SiH₃CH₃* dissociation into SiH₂CH₃* and H* on Si-terminated NiSi₂(111) with 9.5 preadsorbed Cl atoms per nm² (surface cell area 1.15 nm²) was studied in rev-vdW-DF2 (remark: this method missed its lab check on clean surfaces' barriers; the surface itself rearranges; the layer rearranges into a higher form than its reference, and a lower one may exist; it binds differently on the clean surface), where its ΔETS relative to the clean surface (gas-phase reference for both) equals 1.00 eV.

Within optB88-vdW//rev-vdW-DF2, the reaction CuCl* + H* → Cu* + HCl* on Al-terminated θ-CuAl2(001) precovered with 19.2 H per nm² (surface cell area 1.46 nm²) (remark: the same calculation in rev-vdW-DF2 missed its lab check on clean surfaces' barriers; the surface itself rearranges; the layer rearranges into a higher form than its reference, and a lower one may exist; the clean surface's value is doubtful) is found to have a ΔETS relative to the clean surface (gas-phase reference for both) of 0.41 eV.

the reaction Ru(C6H6)(chd)* → Ru(chd)* + C6H6* on Al-terminated RuAl(100) precovered with 22.3 Ru per nm² (1.61 nm² cell, chd: 1,3-cyclohexadiene) was studied in optB88-vdW//rev-vdW-DF2 (remark: the same calculation in rev-vdW-DF2 missed its lab check on clean surfaces' barriers; the saddle has no imaginary mode on a rigid slab; the program warned about an electronic state; the search may have missed a lower arrangement of the layer; an earlier saddle may be higher; it binds differently on the clean surface; the clean surface's value is doubtful), where its ΔETS relative to the clean surface (gas-phase reference for both) equals -7.35 eV.

Co(CO)₄* → Co(CO)₃* + CO* over CoSi(100) terminated by Co and Si, N(CH₃)₂ precoverage 2.6 nm⁻² (surface cell area 1.17 nm²) was studied in rev-vdW-DF2 (remark: this method missed its lab check on clean surfaces' barriers; the barrier may be too high, as the path starts above the reactants' lowest state; the saddle is mainly another motion than the bond's breaking; the clean surface's value is doubtful), where its ΔETS relative to the clean surface (gas-phase reference for both) equals 0.52 eV.

the dissociation of adsorbed SiHCl₃ into adsorbed SiCl₃ and adsorbed H on the Si-terminated (011) surface of MnP-type RhSi (b < a < c setting) precovered with 10.1 F per nm² (surface cell area 1.58 nm²) was studied in r²SCAN+rVV10//rev-vdW-DF2 (remark: the same calculation in rev-vdW-DF2 missed its lab check on clean surfaces' barriers; the layer has a lower arrangement that the search missed; the surface itself rearranges; counts from the reactant's rearranged layer; the top may be too high, as its layer is in a higher form than the reactant's; may include a further rebuilding of the surface; it binds differently on the clean surface), where its ΔETS relative to the clean surface (gas-phase reference for both) equals 0.56 eV.

Within r²SCAN+rVV10//rev-vdW-DF2, the reaction SiH3CH3* → CH3* + SiH3* on Si-terminated TaSi2(10-12) precovered with 17.7 Ta per nm² (1.53 nm² cell) (remark: the same calculation in rev-vdW-DF2 missed its lab check on clean surfaces' barriers; the layer has a lower arrangement that the search missed; the barrier may be too high, as the path starts above the reactants' lowest state; the clean surface's value is doubtful) is found to have a ΔETS relative to the clean surface (gas-phase reference for both) of -2.72 eV.

the reaction MoCl₅* + Si* → MoCl₄* + SiCl* on Si-terminated Mo₃Si(110) precovered with 8.9 Si per nm² (surface cell area 1.35 nm²) was studied in optB88-vdW//rev-vdW-DF2 (remark: the same calculation in rev-vdW-DF2 missed its lab check on clean surfaces' barriers), where its ΔETS relative to the clean surface (gas-phase reference for both) equals 1.09 eV.

Within RPBE//rev-vdW-DF2, the reaction IrCp(CO)2* → Ir(CO)2* + (Cp)* on Ir(211) precovered with 7.7 CO per nm² (1.82 nm² cell) (remark: the saddle has no imaginary mode on a rigid slab; the clean surface's value is doubtful) is found to have a ΔETS relative to the clean surface (gas-phase reference for both) of 3.63 eV.

the reaction Ni(iPr-dad)2* → Ni(iPr-dad)* + iPr-dad* on Ni/Si-terminated NiSi(111) precovered with 2.6 H per nm² (1.54 nm² cell, iPr-dad: 1,4-diisopropyl-1,4-diazabutadiene) was studied in r²SCAN+rVV10//rev-vdW-DF2 (remark: the same calculation in rev-vdW-DF2 missed its lab check on clean surfaces' barriers; the layer rearranges into a higher form than its reference, and a lower one may exist; the clean surface's value is doubtful; DFT didn't follow the whole path; the saddle is mainly another motion than the bond's breaking; it binds differently on the clean surface), where its ΔETS relative to the clean surface (gas-phase reference for both) equals 1.21 eV.

the reaction MoH2Cp2* → MoHCp2* + H* on Mo(110) precovered with 1.1 (Cp) per nm² (surface cell area 1.75 nm²) was studied in optB88-vdW//rev-vdW-DF2 (remark: the same calculation in rev-vdW-DF2 missed its lab check on clean surfaces' barriers), where its ΔETS relative to the clean surface (gas-phase reference for both) equals 0.30 eV.

Within optB88-vdW//rev-vdW-DF2, the reaction Ru(hfac)2(CO)2* → Ru(hfac)(CO)2* + hfac* on Ru(0001) precovered with 5.0 H per nm² (1.59 nm² cell, hfac: hexafluoroacetylacetonate) (remark: the same calculation in rev-vdW-DF2 missed its lab check on clean surfaces' barriers; the search may have missed a lower arrangement of the layer; the clean surface was searched harder than the layer; DFT didn't follow the whole path; the clean surface's value is doubtful; it binds differently on the clean surface) is found to have a ΔETS relative to the clean surface (gas-phase reference for both) of -0.20 eV.

Within RPBE//rev-vdW-DF2, the reaction AlH3(N(CH3)3)* → AlH2(N(CH3)3)* + H* on Al-terminated Al3Ti(110) precovered with 6.4 I per nm² (1.4 nm² cell) (remark: the layer has a lower arrangement that the search missed; it binds differently on the clean surface) is found to have a ΔETS relative to the clean surface (gas-phase reference for both) of 0.83 eV.

Within r²SCAN+rVV10//rev-vdW-DF2, the reaction SiH3CH3* → SiH2CH3* + H* on Si-terminated PtSi(011) (axes b < a < c) precovered with 4.4 PF3 per nm² (1.58 nm² cell) (remark: the same calculation in rev-vdW-DF2 missed its lab check on clean surfaces' barriers; the layer has a lower arrangement that the search missed; counts from the reactant's rearranged layer; the search may have missed a lower arrangement of the layer) is found to have a ΔETS relative to the clean surface (gas-phase reference for both) of 0.23 eV.

the reaction TiCpCl3* + H* → TiCpCl2* + HCl* on Al-terminated γ-TiAl(110) precovered with 6.6 H per nm² (surface cell area 1.37 nm²) was studied in optB88-vdW//rev-vdW-DF2 (remark: the same calculation in rev-vdW-DF2 missed its lab check on clean surfaces' barriers; the layer has a lower arrangement that the search missed; the path's real top is probably higher; only an estimate, as no saddle converged; it binds differently on the clean surface; the clean surface's value is doubtful), where its ΔETS relative to the clean surface (gas-phase reference for both) equals 0.06 eV.

Within RPBE//rev-vdW-DF2, the reaction NiCp(NO)* → Ni(NO)* + (Cp)* on Ni-terminated δ-Ni2Si(100) (axes b < a < c) precovered with 22.9 Ni per nm² (1.05 nm² cell) (remark: the saddle has no imaginary mode on a rigid slab; the clean surface was searched harder than the layer) is found to have a ΔETS relative to the clean surface (gas-phase reference for both) of -1.35 eV.

Within rev-vdW-DF2, the reaction Rh(MeCp)(chd)* + O* → Rh(cyclo[CH2CHCHCHCHCH])(MeCp)* + OH* on Rh(211) precovered with 7.9 O per nm² (1.78 nm² cell, chd: 1,3-cyclohexadiene) (remark: this method missed its lab check on clean surfaces' barriers; the layer rearranges into a higher form than its reference, and a lower one may exist; it binds differently on the clean surface; the clean surface's cell may differ in width) is found to have a ΔETS relative to the clean surface (gas-phase reference for both) of 2.52 eV.

Within rev-vdW-DF2, MoO₂Br₂* + Si* → MoO₂Br* + SiBr* at the Si-terminated (112) facet of tetragonal MoSi₂ with 16.9 Si per nm² already preadsorbed (surface cell area 1.24 nm²) (remark: this method missed its lab check on clean surfaces' barriers; the layer has a lower arrangement that the search missed; the surface itself rearranges; the clean surface was searched harder than the layer) is found to have a ΔETS relative to the clean surface (gas-phase reference for both) of 0.30 eV.

Within rev-vdW-DF2, Si₃H₈* dissociation to SiH₃SiHSiH₃* and H* on N(CH₃)₂-precovered (3.7 nm⁻²), Si-terminated C54-TiSi₂(111) (surface cell area 1.36 nm²) (remark: this method missed its lab check on clean surfaces' barriers; the layer rearranges into a higher form than its reference, and a lower one may exist; it binds differently on the clean surface; the clean surface's value is doubtful) is found to have a ΔETS relative to the clean surface (gas-phase reference for both) of 0.90 eV.

Within optB88-vdW//rev-vdW-DF2, the reaction IrF6* → IrF5* + F* on Si-terminated IrSi(011) (axes b < a < c) precovered with 19.1 Ir per nm² (1.57 nm² cell) (remark: the same calculation in rev-vdW-DF2 missed its lab check on clean surfaces' barriers; the surface itself rearranges; it binds differently on the clean surface; the clean surface's value is doubtful) is found to have a ΔETS relative to the clean surface (gas-phase reference for both) of 1.90 eV.

Within RPBE//rev-vdW-DF2, H transfer to the surface (SiH₃N(CH₃)₂* → SiH₂N(CH₃)₂* + H*) on the Si-terminated (112) slab of tetragonal WSi₂ with a preadsorbed Br layer of 6.4 atoms nm⁻² (surface cell area 1.24 nm²) (remark: the layer has a lower arrangement that the search missed; the surface itself rearranges; the layer rearranges into a higher form than its reference, and a lower one may exist; DFT didn't follow the whole path; it binds differently on the clean surface) is found to have a ΔETS relative to the clean surface (gas-phase reference for both) of 2.59 eV.

Within r²SCAN+rVV10//rev-vdW-DF2, the reaction TaI5* → TaI4* + I* on Al-terminated Al3Ta(110) precovered with 17.2 H per nm² (1.4 nm² cell) (remark: the same calculation in rev-vdW-DF2 missed its lab check on clean surfaces' barriers; the surface itself rearranges; the search may have missed a lower arrangement of the layer; may include a further rebuilding of the surface; it binds differently on the clean surface) is found to have a ΔETS relative to the clean surface (gas-phase reference for both) of 0.41 eV.

SiH₂Cl₂* dissociation into SiHCl₂* and H* on Si-terminated CoSi₂(111) with 5.4 preadsorbed Co atoms per nm² (surface cell area 1.12 nm²) was studied in RPBE//rev-vdW-DF2 (remark: it binds differently on the clean surface; the clean surface's value is doubtful), where its ΔETS relative to the clean surface (gas-phase reference for both) equals -1.94 eV.

the reaction HCl* → Cl* + H* on Al/Ir-terminated IrAl(110) precovered with 7.8 Cl per nm² (surface cell area 1.02 nm²) was studied in rev-vdW-DF2 (remark: this method missed its lab check on clean surfaces' barriers; the barrier may be too high, as the path starts above the reactants' lowest state; the layer rearranges into a higher form than its reference, and a lower one may exist; the clean surface's value is doubtful), where its ΔETS relative to the clean surface (gas-phase reference for both) equals 0.85 eV.